* rhombohedral Bi2Te3 [R-3m], H_{Te} center, site 6c, coordination 3 Bi + 2 Te, d_mean = 3.36 Å: HSE06 shortest H–Bi separation, defect charge +1 1.88 angstrom, displacement of H from the lattice site in charge state +1 1.15 angstrom, shortest H–Bi separation, defect charge -3 1.82 angstrom, displacement of H from the lattice site in charge state -3 1.51 angstrom